DFT results

CoY (I4<sub>1</sub>/amd), (001) surface
functional: r2SCAN meta-GGA
surface energy: 0.8 J/m²

Ge<sub>5</sub>Ti<sub>6</sub> (Ibam), (010) surface
functional: r2SCAN meta-GGA
surface energy: 1.6 J/m²

ReTc<sub>3</sub> (Pm-3n), (100) surface
functional: GGA-PBEsol
remark: perhaps lowered by a distortion
surface energy: 3.1 J/m²

Co<sub>3</sub>Ir<sub>5</sub>NiPt (Pm), (101) surface
functional: r2SCAN meta-GGA
surface energy: 2.3 J/m²

Cr<sub>2</sub>GaN MAX phase, (10-10) surface
functional: r2SCAN meta-GGA
surface energy: 1.5 J/m²

CaO<sub>4</sub>Y<sub>2</sub> (I-42d), (100) surface
functional: r2SCAN meta-GGA
surface energy: 1.2 J/m²